First-principles data

gas-phase reaction Pd(CO)4 → Pd(CO)3 + CO / a collision-limit estimate on PBE0-D3(BJ) (remark: not checked against measurements; at the collision or kT/h limit) / log10 of an upper bound on the high-pressure rate constant in s⁻¹ at 300 °C: 13.1